First-principles data

Task: estimate the r2SCAN result for the rubidium chlorochromate (001) surface in P2<sub>1</sub>/c (outermost layer O, subsurface RbCrCl).
Answer: outer atoms move out from slab middle (O) -0.15 Å

Task: estimate the r²SCAN+U result for the CrGaCu<sub>2</sub>O<sub>4</sub> (01-11) surface in P-3m1 (outermost layer a half-occupied layer of Cr, subsurface O).
Answer: outer atoms move out from slab middle (Cr) -0.33 Å

Task: estimate the r²SCAN+rVV10 result for the C<sub>6</sub>H<sub>8</sub>Ag<sub>2</sub>N<sub>4</sub>O<sub>6</sub>S (11-1) surface in P-1 (outermost layer H (out of HO<sub>2</sub>), subsurface CNO, 2 H, 2 O (out of HO<sub>2</sub>) and AgH).
Answer: outer atoms move out from slab middle (H) 0.07 Å

Task: estimate the r2SCAN result for the TbCs<sub>3</sub>F<sub>6</sub> (100) surface in Fm-3m (outermost layer a half-occupied layer of Cs, subsurface F).
Answer: outer atoms move out from slab middle (Cs) -0.82 Å

Task: estimate the r2SCAN result for the RuGaSbO<sub>6</sub> (110) surface in P4<sub>2</sub>nm (outermost layer 3 O, subsurface Ga<sub>2</sub>Ru<sub>2</sub>Sb<sub>2</sub>O<sub>6</sub>).
Answer: outer atoms move out from slab middle (O) 0.01 Å

Q: What does r2SCAN give for the (331) surface of In8IrO8 in Fm-3m (ending in O over half a plane of In, O, 2 O, half a plane of In and Ir)?
A: The outer atoms move out from slab middle (O) is 0.06 Å.

Task: estimate the r2SCAN result for the Sr<sub>3</sub>B<sub>2</sub>S<sub>6</sub> (110) surface in C2/c (outermost layer Sr, subsurface S).
Answer: outer atoms move out from slab middle (Sr) -0.34 Å

Q: What does r2SCAN give for the lanthanum nickel borocarbide (112) surface in I4/mmm (outermost layer B, subsurface LaNi<sub>2</sub>C)?
A: The outer atoms move out from slab middle (B) is -0.28 Å.

Q: What does r2SCAN give for the PdCaSi (100) surface in P2<sub>1</sub>/c (outermost layer CaSi, subsurface Pd)?
A: The outer atoms move out from slab middle (Si) is -0.21 Å and the outer atoms move out from slab middle (Ca) is 0.10 Å.

Q: What does r2SCAN give for the gallium vanadate (010) surface in Cmcm (outermost layer a half-occupied layer of Ga, subsurface 2 O)?
A: The outer atoms move out from slab middle (Ga) is -1.13 Å.

Task: estimate the r2SCAN result for the cubic perovskite Rh<sub>3</sub>ScB (111) surface (outermost layer a half-occupied layer of B, subsurface ScRh<sub>3</sub>).
Answer: outer atoms move out from slab middle (B) -0.05 Å

Q: What does r²SCAN+rVV10 give for the α-uranyl hydroxide (111) surface (outermost layer H, subsurface O)?
A: The outer atoms move out from slab middle (H) is 0.27 Å.

Task: estimate the r²SCAN+U result for the V<sub>2</sub>GaO<sub>6</sub> (010) surface in Cm (outermost layer V2GaO6, subsurface V2GaO6).
Answer: outer atoms move out from slab middle (Ga) -0.32 Å and outer atoms move out from slab middle (V) 0.10 Å

Task: estimate the r2SCAN result for the gadolinium scandate (10-11) surface in P6<sub>3</sub>/mmc (outermost layer a half-occupied layer of Gd, subsurface 2 O).
Answer: outer atoms move out from slab middle (Gd) -0.28 Å

Q: What does r2SCAN give for the (100) surface of CaMgP2O7 in P-1 (ending in O over O)?
A: The outer atoms move out from slab middle (O) is -0.38 Å.

Task: estimate the r²SCAN+rVV10 result for the TlSe-type GaInSe<sub>2</sub> (321) surface (outermost layer Se, subsurface InGa).
Answer: outer atoms move out from slab middle (Se) 0.00 Å